Simulation summary

We ran PBEsol on F substituting for O in rutile-type ZrO2 in P42/mnm (1 in 16) and found that its substitution energy is 1.07 eV.
When monoclinic Ru₂IrNiSi₈ in P2/m, no. 10 is calculated with r²SCAN, the volume is 14.5 Å³/atom.